| Compound | Symmetry | Method | Result |
|---|---|---|---|
| Bi1 C2 Ni1 Sc4 | P$\bar{6}$m2 | DFT-r2SCAN | interband ε2 (3 eV) 15; interband ε2 (5 eV) 6.6 |
| As6 La4 Rh7 | Im$\bar{3}$m | DFT-r2SCAN | interband ε2 (0.5 eV) 57; interband ε2 (0.75 eV) 53; interband ε2 (1 eV) 36; interband ε2 (1.25 eV) 20; interband ε2 (1.5 eV) 20; interband ε2 (2 eV) 15 |
| LiYbPd2Sn4 | Amm2 | DFT-r2SCAN | interband ε2 (3 eV) 13; interband ε2 (5 eV) 7.2 |
| Bi2 Y1 | I4/mcm | r²SCAN+rVV10 | interband ε2 (0.5 eV) 25; interband ε2 (0.75 eV) 14; interband ε2 (1 eV) 13; interband ε2 (1.25 eV) 15; interband ε2 (1.5 eV) 15; interband ε2 (2 eV) 16 |
| Be1 Lu1 Pt2 | Cmcm | DFT-r2SCAN | interband ε2 (0.5 eV) 52; interband ε2 (0.75 eV) 38; interband ε2 (1 eV) 32; interband ε2 (1.25 eV) 34; interband ε2 (1.5 eV) 24; interband ε2 (2 eV) 19 |
| Al14 Ga1 Ge1 | Amm2 | DFT-r2SCAN | interband ε2 (0.5 eV) 277; interband ε2 (0.75 eV) 162; interband ε2 (1 eV) 98; interband ε2 (1.25 eV) 71; interband ε2 (1.5 eV) 47; interband ε2 (2 eV) 20 |
| Mo1 Nb3 W2 | Imma | DFT-r2SCAN | interband ε2 (0.5 eV) 51; interband ε2 (0.75 eV) 31; interband ε2 (1 eV) 26; interband ε2 (1.25 eV) 25; interband ε2 (1.5 eV) 27; interband ε2 (2 eV) 18 |
| B1 Cu2 S3 | Cc | DFT-r2SCAN | interband ε2 (3 eV) 0.16; interband ε2 (5 eV) 8.1 |